When the vacancy-Y pair (V_O–Y_Zr) in baddeleyite (ZrO2) (ground-state configuration in each charge state) is calculated with DFT (r2SCAN) (remark: not checked against measurements), the relaxation volume (charge state +1, electron reservoir at the VBM) is 4.7 Å³, the relaxation volume ΔV_rel of the +1 charge state, Fermi energy at the conduction band edge is 4.8 Å³, the gradient of formation energy against tensile biaxial strain, (001) plane, charge +1, p-type limit (E_F at VBM) is -42 meV/% and the strain derivative of the defect formation energy under uniaxial tension along [100], charge state +1, Fermi level at the VBM is -4 meV/%.

When atomic Cl adlayer on Al-terminated Ni2Al3(10-11) (cell cross-section 1.21 nm^2) is calculated with optB88-vdW//rev-vdW-DF2 (remark: not checked against measurements; the surface itself rearranges; at best metastable in rev-vdW-DF2; may be far too high, as forms that rebuild the surface were set aside), the adsorbate formation energy averaged over the layer, 12.4 nm⁻², with the chemical potential set by Cl2(g) is -1.99 eV.

When an O vacancy with 2 N in place of 2 O beside it near the interface of amorphous HfO2 on amorphous SiO2 (in the amorphous HfO2, 1.2 Å away from interface 1) is calculated with HISS (remark: one site in one model; a nearby site is lower; a lower state of another sort isn't counted; the same calculation in HSE06 missed its lab check), the (0/-1) charge transition level above the VBM of amorphous HfO2 is 4.86 eV.

We ran B3LYP-D4/C-PCM on the first intermediate in the aqueous cleavage of the Ge-N bond of GeF3-NH2 (a cluster model of the oxidised surface of a nitride of Ge) by HF (3 further explicit waters, etchant at 1 mol/L, associative path; at this point: adduct) and found that its d(Ge–N) for the bond to the leaving group is 1.847 Å.

We ran LAK on r²SCAN geometries on an O atom (bonded to 4 In; 3.04 Å from the defect) at an O vacancy (charge 0; the missing O was bonded to 3 In; nearest metals In at 1.6 Å, In at 1.9 Å, In at 2.1 Å, In at 3.6 Å and In at 3.6 Å) in amorphous In-Zn oxide (In:Zn = 5:1) (remark: such values missed their lab check; a learned potential made the glass; the sign means little, as η is near 1) and found that its C_Q (e²qQ/h) of ¹⁷O is -2.11 MHz.

When H interstitial near the interfaces of ZrO2 on SiO2 on Si(001) (2.7 Å into the amorphous SiO2 from interface 3, the second interface of SiO2 with ZrO2, bonded to 1 O at charge +1, bonded to 1 Si at charge -1, Fermi level at the VBM of Si, against H2 molecules) is calculated with hybrid DFT (HSE06) (remark: one site in one model; not checked against measurements), the formation energy, charge state +1 is -0.15 eV and the formation energy, charge state -1 is 1.33 eV.

We ran r²SCAN+rVV10 on substitutional F at the Se site in a freestanding 2H-WSe2 monolayer under a tensile biaxial strain of 4% (remark: such values missed their lab check) and found that its donor level (1+/0) above E_v is 0.41 eV, its donor level (1+/0) below E_c is 0.70 eV and its (+1/0) charge transition level relative to the vacuum level is -4.99 eV.

When a neutral Mg atom on Ga's site in clean GaAs(110) (1.35 nm² cell) is calculated with RPBE//r²SCAN+rVV10 (remark: r2SCAN+rVV10 missed its lab check), the segregation energy from the 6th layer to the outermost layer, negative when segregation is favoured is -0.06 eV, the E_seg(6→2), negative = favourable is -0.18 eV, the energy change on moving the atom from the sixth layer to the third layer is 0.02 eV and the segregation energy from layer 6 to layer 4, negative if favorable is -0.01 eV.

We ran TASK on N on O's site near the interface of SiO2 on Si(001) (layer: amorphous SiO2, distance from interface 2: 0.5 Å, bonded atoms: 2 Si) (remark: one site in one model; includes a wider rearrangement of the stack; the same calculation in HSE06 missed its lab check) and found that its spacing of the (q/q−1) and (q+1/q) charge transition levels, U_eff = ε(q/q−1) − ε(q+1/q), at q = 0 is 1.69 eV.

When SiH3Cl on the Si-terminated (110) surface of Mo3Si precovered with 7.4 Br/nm² (cell cross-section 1.35 nm^2) is calculated with optB88-vdW//rev-vdW-DF2 (remark: the same calculation in rev-vdW-DF2 missed its lab check on clean surfaces; it binds differently on the clean surface), the change in E_ads with respect to the pristine surface (positive = less strongly bound) is 1.09 eV.

When the recoil ejection of O from the surface of bare tetragonal SrTiO3(001), TiO2-ended (kick along the outward normal to the O atom, which has 2 O-Sr and 2 O-Ti bonds to the surface and is outermost, 1.21 nm² cell at 0 K, one trajectory after a recoil of 10.23 eV) is calculated with r²SCAN molecular dynamics, the vertical rise Δz of O at 4.9 fs is 0.54 Å, the vertical rise Δz of O at 10.1 fs is 1.07 Å, the vertical rise Δz of O at 15.01 fs is 1.52 Å, the vertical rise Δz of O at 22.09 fs is 2.04 Å, the vertical rise Δz of O at 30.63 fs is 2.57 Å and the vertical rise Δz of O at 41.09 fs is 3.08 Å.

We ran r²SCAN+rVV10 on HfS2, P-3m1 phase, with 2.08% of Hf replaced by Ta (3.1 × 10^20 cm^-3) (bulk van der Waals crystal, ordered neutral dopants, lattice fixed at undoped-host r2SCAN+rVV10 values, -3m site) (remark: not checked against measurements) and found that its average bond length around Ta is 2.483 Å, its Ta off-centering distance is 0.00 Å, its total magnetic moment per dopant is 0.81 μ_B and its average bond length of the replaced host atom before doping is 2.539 Å.

We ran DFT (PBEsol) on Pca2₁ Hf0.5Zr0.5O2 with 12.5% Ce on the cation sites ((111) film, +2% biaxial strain, Hf14Zr14Ce4O64 SQS cell, homogeneous polarization switching via the tetragonal phase) (remark: the same calculation in r2SCAN+rVV10 missed its lab check; real films switch at far lower fields) and found that its E_c (intrinsic, max. path slope, forward) is 7.5 MV/cm and its intrinsic coercive field for backward switching, from the steepest slope of the energy path is 6.9 MV/cm.

When a Bi substitutional on Zn (Bi_Zn) in zinc-blende ZnTe (ground-state configuration in each charge state) is calculated with DD-r²SCAN (remark: not checked against measurements), the lowest eigenvalue of the elastic dipole tensor in charge state 0 (positive for lattice expansion) is 6.9 eV, the middle principal value of the elastic dipole tensor P_ij at q = 0 (positive = expands the crystal) is 9.9 eV and the P_1 in the 0 charge state (elastic dipole principal values ordered P_1 ≥ P_2 ≥ P_3, positive for dilatation of the crystal) is 9.9 eV.

When a Ga vacancy near the interface of Al2O3 on In0.5Ga0.5As(110) (9.1 Å into the In0.5Ga0.5As from interface 2, the lower (110) face of In0.5Ga0.5As against Al2O3, at a site bonded to 4 As) is calculated with hybrid DFT (HSE06) (remark: one site in one model; a metastable level; this method missed its lab check), the E_t − E_v (-1/-2), In0.5Ga0.5As is 0.24 eV, the E_C − E_t (-1/-2, In0.5Ga0.5As) is 0.28 eV, the (-1/-2) charge transition level above the VBM of amorphous Al2O3 is 3.60 eV, the trap depth below the conduction band of amorphous Al2O3, -1/-2 transition is 1.83 eV, the E_t − E_v (-2/-3), In0.5Ga0.5As is 0.38 eV and the E_C − E_t (-2/-3, In0.5Ga0.5As) is 0.14 eV.

We ran r²SCAN+rVV10 on the band of the O-H stretch of weakly hydrogen-bonded OH bonded to Si (mixed with the O-H stretch of OH bonded to Si; one mode per cell) at the reacting site after the step B-O-H* + HfCl4 → B-O-HfCl3* + HCl (earlier: BCl3 binds at O-H and loses Cl as HCl, then H2O replaces the grafted group's Cl with OH, releasing HCl (twice)) on α-cristobalite SiO2(101) with 4.9 single silanols per nm² (1.6 nm² cell) (remark: such values missed their lab check in r2SCAN+rVV10; the product may have lower forms) and found that its harmonic vibrational frequency is 3771 cm^-1 and its harmonic frequency with H replaced by D is 2747 cm^-1.